DFT results

GGA-PBEsol predicts that the MoSi2(103) surface Mo vacancy (C11b, Mo/Si-terminated) (unreconstructed surface) (remark: not checked against measurements; uses lower magnetic states in which it wasn't relaxed; this ideal face wouldn't be stable in equilibrium; may not be converged with the cell's size) has an effective formation energy for the stoichiometric composition of the bulk at 300 °C, relative to that bulk of -0.23 eV.
GGA-PBEsol gives substitutional W on the Si sublattice paired with a single Si vacancy in tungsten silicide (I4/mmm, tetragonal) (remark: the same calculation in r2SCAN missed its lab check on diffusion in compounds; may not be converged with the cell's size) a defect formation energy (effective), E_f^eff, for the on-stoichiometry crystal at 300 °C of 5.15 eV.